Crystal & System & Method & Remark & Activation barrier from the separately adsorbed reactants [eV] \\
\hline
Langmuir–Hinshelwood step cyclo[C(O)CCH2CH2CHCCH2CH2](a) + O(a) → cyclo[C(O)CCHCH2CHCCH2CH2](a) + OH(a) over Pt(111) & - & optB88-vdW//rev-vdW-DF2 & the same calculation in rev-vdW-DF2 missed its lab check & 1.08 \\
reaction Ni(tmeda)Cl2* + Al(CH3)3* → Ni(tmeda)Cl* + Al(CH3)3Cl* on Ni(111) & tmeda: tetramethylethylenediamine & rev-vdW-DF2 & this method missed its lab check; the path may rise further; only an estimate, as no saddle converged; the top lies below the separated reactants or products & -0.24 \\
Al(CH3)3* + WOF4* → Al(CH3)3F* + WOF3* on W(110) & - & r2SCAN+rVV10//rev-vdW-DF2 & the same calculation in rev-vdW-DF2 missed its lab check; further bonds break past the saddle & 0.31 \\
reaction CH3CH* + O* → CH2CH* + OH* on the Ir(100) surface & - & optB88-vdW//rev-vdW-DF2 & the same calculation in rev-vdW-DF2 missed its lab check & 0.89 \\
the reaction TiCl4* + SiCl3* → TiCl3* + SiCl4* on Si/Ti-terminated Ti5Si3(0001) & - & RPBE//rev-vdW-DF2 & the program warned about an electronic state; a much lower path may exist; only an estimate, as no saddle converged; further bonds break past the saddle & 2.04 \\
the reaction Ru(CH2CHCHCH2)(PhEt)* + O* → Ru(PhEt)* + CH2CHCHCH2O* on Ru(10-11) & PhEt: ethylbenzene & r2SCAN+rVV10//rev-vdW-DF2 & the same calculation in rev-vdW-DF2 missed its lab check; an adsorbate's ring lies on the surface, and has nearly left its metal; the barrier may be far too high, as the path may not begin at the reactant's lowest pose; an earlier saddle may be higher & 2.42 \\
MoOCl3* + Al* → MoOCl2* + AlCl* on Mo(110) predosed to 14.3 Al per nm² & slab cell with a surface area of 1.12 nm² & rev-vdW-DF2 & this method missed its lab check on clean surfaces' barriers; it may split as it lands & 0.73 \\
reaction Ti(CH3)Cl3* + Si* → Ti(CH3)Cl2* + SiCl* on Si/Ti-terminated C54-TiSi2(131) (axes a < b < c) & - & rev-vdW-DF2 & this method missed its lab check; the barrier may be too low, as DFT didn't follow the whole path & 0.99 \\